First-principles data

Task: estimate the PET-MAD-S 1.6 (machine-learned potential) result for MoNb₄N₅ (space group Immm, #71).
Answer: lowest ω_opt(Γ) (< 0 if imaginary) -282.2 1/cm